[DFT-LDA] KMnF3, (100) film, about 9 Å thick, with H for the outermost F: net magnetization = 1.00 μB/atom
[HSE06+D3] SnGeS₂Se₂ (P1): conduction-band effective mass = 0.40 mₑ
[DFT (PBEsol)] Hf₂Zr₂C₃ (P1̄), (001) surface plane, 11.2 Å film: electronic DOS in a window of about ±0.2 eV centered on the Fermi energy = 0.649 states/eV per atom
[DFT (PBEsol)] YTa₂N₄ (Cmcm), neutral yttrium vacancy defect, 42-atom cell, from the pure elements: energy of formation = 4.66 eV
[DFT (PBEsol)] Ca₃PbGe₂O₈ (C2): atomic volume = 14.4 A^3/atom
[r2SCAN meta-GGA] Tl₂TiFCl₄ (P4/mmm): calculated electronic gap between occupied and empty levels = 0.480 eV
[r2SCAN meta-GGA] Cu₃Ga₃Se₂Te₄ (Cc), sulfur substitutional on selenium (site 1 of 2), 1 in 4: lattice constant a = 20.27 Å, length of lattice vector b = 8.310 Å, unit-cell edge length c = 7.158 Å, ⟨d⟩ from the doped site to its 4 NNs = 2.338 Å, ΔV/V (per-atom volumes) = -1.208 %
[r2SCAN+D3(BJ)-ATM] Y₃Sb₂Te (P3̄m1), (112̄0) surface plane, 8.6 Å film: surface energy γ = 1.16 J m-2